compound; symmetry; functional; result
ordered Ga2S2Te0.5Se0.5; Imm2; DFT-PBEsol; "shear modulus (Hill average) 19.71 GPa; Young's modulus (Hill average) 47.81 GPa; Poisson's ratio (Hill average) 0.213; longitudinal speed of sound in a polycrystal 3.629 km/s; transverse speed of sound in a polycrystal 2.192 km/s"
ordered Sn0.4Si0.2Ge0.4; R3m; PET-OMat-S (machine-learned potential); "shear modulus (Hill average) 28.62 GPa; Young's modulus (Hill average) 71.57 GPa; elastic constant C11 87.09 GPa; elastic constant C12 25.69 GPa; elastic constant C13 26.27 GPa; elastic constant C33 100.7 GPa"